compound  system  method  remark  ²⁷Al principal hyperfine constant A$_{ii}$ (smallest in magnitude) [MHz]  principal ²⁷Al hyperfine coupling of second-largest magnitude [MHz]  ²⁷Al principal hyperfine constant A$_{ii}$ (largest in magnitude) [MHz]
wurtzite aluminium nitride  N$_{i}$-Y$_{Al}$ complex, charge 0, spin 1/2, about Cs symmetry, nucleus: Al with 5 N at 1.88 to 1.91 Å, 1.9 Å from the atom with the most spin  HSE  the isotropic part lacks core polarization  -9.83  -12.8  -12.8